a dielectric-dependent hybrid + spin-orbit coupling gives a Na0.5K0.5TaO3/Sr0.5Ca0.5Sn0.25Ge0.75O3 heterostructure, coherently strained to (001)-oriented Na0.5K0.5TaO3 (remark: this method failed a lab check: barrier for electrons) a conduction band offset of Sr0.5Ca0.5Sn0.25Ge0.75O3 with respect to Na0.5K0.5TaO3 of -0.383 eV.
HSE06 + spin-orbit coupling predicts that a GaP/Al0.125Ga0.875P0.875Sb0.125 heterostructure, coherently strained to (001)-oriented GaP has a conduction band offset of Al0.125Ga0.875P0.875Sb0.125 with respect to GaP of -0.164 eV, a valence band offset of GaP with respect to Al0.125Ga0.875P0.875Sb0.125 of -0.401 eV, a calculated bandgap of GaP of 2.218 eV and a calculated bandgap of Al0.125Ga0.875P0.875Sb0.125 of 1.653 eV.
HSE06 + spin-orbit coupling predicts that an AlSb0.375As0.625/GaSb0.8125As0.1875 heterostructure, coherently strained to (001)-oriented InP has a conduction band offset of GaSb0.8125As0.1875 with respect to AlSb0.375As0.625 of -0.073 eV, a valence band offset of AlSb0.375As0.625 with respect to GaSb0.8125As0.1875 of -0.820 eV, a calculated bandgap of AlSb0.375As0.625 of 1.523 eV and a calculated bandgap of GaSb0.8125As0.1875 of 0.630 eV.
HSE06 + spin-orbit coupling predicts that a Ga0.6875Al0.3125N/Al0.875In0.125N heterostructure, coherently strained to (0001)-oriented GaN has a conduction band offset of Al0.875In0.125N with respect to Ga0.6875Al0.3125N of 0.301 eV, a calculated bandgap of Ga0.6875Al0.3125N of 3.795 eV and a calculated bandgap of Al0.875In0.125N of 4.338 eV.
HSE06 + spin-orbit coupling predicts that a Ga0.3125Al0.6875N/Ga0.0625Al0.9375N heterostructure, coherently strained to (0001)-oriented AlN has a conduction band offset of Ga0.0625Al0.9375N with respect to Ga0.3125Al0.6875N of 0.425 eV, a calculated bandgap of Ga0.3125Al0.6875N of 4.797 eV and a calculated bandgap of Ga0.0625Al0.9375N of 5.474 eV.
HSE06 + spin-orbit coupling predicts that an In0.25Ga0.75As0.375P0.625/GaAs heterostructure, coherently strained to (110)-oriented GaAs has a conduction band offset of GaAs with respect to In0.25Ga0.75As0.375P0.625 of -0.075 eV, a valence band offset of In0.25Ga0.75As0.375P0.625 with respect to GaAs of -0.235 eV, a calculated bandgap of In0.25Ga0.75As0.375P0.625 of 1.614 eV and a calculated bandgap of GaAs of 1.304 eV.
HSE06 + spin-orbit coupling gives a Sn0.09375Si0.90625/Ge0.15625Si0.84375 heterostructure, coherently strained to (001)-oriented Ge0.15625Si0.84375 a conduction band offset of Ge0.15625Si0.84375 with respect to Sn0.09375Si0.90625 of 0.057 eV, a valence band offset of Sn0.09375Si0.90625 with respect to Ge0.15625Si0.84375 of 0.232 eV, a calculated bandgap of Sn0.09375Si0.90625 of 0.772 eV and a calculated bandgap of Ge0.15625Si0.84375 of 1.061 eV.
HSE06 + spin-orbit coupling predicts that InAs0.125P0.875/In0.9375Al0.0625As on GaSb(001) has a conduction band offset of In0.9375Al0.0625As with respect to InAs0.125P0.875 of -0.330 eV, a valence band offset of InAs0.125P0.875 with respect to In0.9375Al0.0625As of -0.169 eV, a calculated bandgap of InAs0.125P0.875 of 0.858 eV and a calculated bandgap of In0.9375Al0.0625As of 0.359 eV.
HSE06 + spin-orbit coupling predicts that AlAs0.9375P0.0625/In0.125Al0.875As0.375P0.625 on GaAs(001) has a conduction band offset of In0.125Al0.875As0.375P0.625 with respect to AlAs0.9375P0.0625 of -0.140 eV, a valence band offset of AlAs0.9375P0.0625 with respect to In0.125Al0.875As0.375P0.625 of 0.108 eV, a calculated bandgap of AlAs0.9375P0.0625 of 1.987 eV and a calculated bandgap of In0.125Al0.875As0.375P0.625 of 1.955 eV.
HSE06 + spin-orbit coupling gives an In0.8125Ga0.1875As0.1875P0.8125/Ga0.0625In0.9375P heterostructure, coherently strained to (001)-oriented Ga0.0625In0.9375P a conduction band offset of Ga0.0625In0.9375P with respect to In0.8125Ga0.1875As0.1875P0.8125 of 0.060 eV, a valence band offset of In0.8125Ga0.1875As0.1875P0.8125 with respect to Ga0.0625In0.9375P of 0.108 eV, a calculated bandgap of In0.8125Ga0.1875As0.1875P0.8125 of 1.244 eV and a calculated bandgap of Ga0.0625In0.9375P of 1.412 eV.
HSE06 + spin-orbit coupling predicts that an InAs/Ga0.8125In0.1875Sb heterostructure, coherently strained to (001)-oriented GaSb has a conduction band offset of Ga0.8125In0.1875Sb with respect to InAs of 0.796 eV, a valence band offset of InAs with respect to Ga0.8125In0.1875Sb of -0.634 eV, a calculated bandgap of InAs of 0.263 eV and a calculated bandgap of Ga0.8125In0.1875Sb of 0.425 eV.
HSE06 + spin-orbit coupling predicts that an In0.0625Ga0.9375As0.625Sb0.375/GaSb0.5As0.5 heterostructure, coherently strained to (001)-oriented InAs0.375P0.625 has a conduction band offset of GaSb0.5As0.5 with respect to In0.0625Ga0.9375As0.625Sb0.375 of 0.138 eV, a valence band offset of In0.0625Ga0.9375As0.625Sb0.375 with respect to GaSb0.5As0.5 of -0.012 eV, a calculated bandgap of In0.0625Ga0.9375As0.625Sb0.375 of 0.467 eV and a calculated bandgap of GaSb0.5As0.5 of 0.593 eV.